Simulation summary

SnBi (Cmce) by DFT (PBEsol) -> ΔH$_f$ 0.0 eV atom⁻¹